First-principles data

Compound, Space group, observed, Theory, Formation energy per atom [eV/atom]
orthorhombic SnTe, #62, "SnTe (Fm-3m): formation enthalpy = -60.7 kJ/mol, or -0.315 eV/atom (298 K)", r²SCAN+rVV10, -0.27